Simulation summary

compound	space group	theory	r2SCAN gap with the coupling [eV]	experimental value
KAlTe$_{2}$	I4/mcm	r2SCAN+SOC	1.96	-
ordered Rb$_{0.5}$K$_{0.5}$AsS$_{2}$	C2	r2SCAN+SOC	2.05	-
C12H13NO3	P21	r2SCAN+SOC	3.42	-
barium arsenate	R$\bar{3}$m	r2SCAN+SOC	5.16	-
BiAsO$_{3}$	P2$_{1}$/c	r2SCAN+SOC	2.41	-
zinc sulphide	P3m1	r2SCAN+SOC	2.70	ZnS (β, F-43m): band gap 3.54 eV (300 K)
RbCaBrCl$_{2}$	P4/mmm	r2SCAN+SOC	5.32	-
C$_{17}$H$_{13}$FN$_{2}$OS	P$\bar{1}$	r2SCAN+SOC	1.93	-
C$_{16}$H$_{13}$NO$_{3}$	P$\bar{1}$	r2SCAN+SOC	1.96	-
C8H20Br4N2Pb	P21/c	r2SCAN+SOC	2.20	-
Li$_{2}$PtPoO$_{6}$	Pnn2	r2SCAN+SOC	0.63	-
LaInSe$_{2}$	Amm2	r2SCAN+SOC	0.19	-